Simulation summary

When N on O's site next to Zn on In's site in bixbyite In2O3 in Ia-3 (charge +3, spin 1/2, on the In site with 6 O at a mean 2.19 Å, about C1 symmetry, nucleus: In with 5 O at 2.07 to 2.17 Å, 3.69 Å from the atom with the most spin) is calculated with HSE06 hybrid DFT (remark: the isotropic part lacks core polarization), the principal ¹¹⁵In hyperfine coupling constant of smallest magnitude is -5.54 MHz, the indium-115 hyperfine tensor eigenvalue with the second-largest absolute value is -6.66 MHz and the ¹¹⁵In HFC tensor principal value of greatest magnitude is -6.98 MHz. We ran HSE06 hybrid DFT on the zinc-vacancy pair (ZnGa–VO) in IGZO in #10 (Ga and Zn ordered in rows, charge 0, spin 1/2, on the O site with 2 Ga and 2 Zn at a mean 1.99 Å, about Cs symmetry, nucleus: In with 6 O at 2.15 to 2.23 Å, 3.56 Å from the atom with the most spin, mean of 2 alike) (remark: this charge is never the stable one; the isotropic part lacks core polarization) and found that its principal ¹¹⁵In hyperfine coupling constant of smallest magnitude is 62.3 MHz, its indium-115 hyperfine tensor eigenvalue with the second-largest absolute value is 62.6 MHz and its ¹¹⁵In HFC tensor principal value of greatest magnitude is 66.1 MHz.